| crystal | space group | functional | remark | Ba$_3$NiO$_4$–Sr$_3$NiO$_4$ mixing energy (R$\bar{3}$c endmembers as reference) [meV/atom] |
|---|---|---|---|---|
| Ba$_2$NiO$_4$Sr | C2/c, No. 15 | LDA+U | doubtful: it includes the strain energy of another functional's geometry | 18.26 |